Calculated properties

compound, space group, method, remark, energy of mixing from W2O3I4 and W2O3Br4 in the C2/m structure [meV/atom]
monoclinic W2O3IBr3, Cm, PET-MAD-S 1.6 (machine-learned potential), doubtful: it includes the strain energy of another functional's geometry, -6.794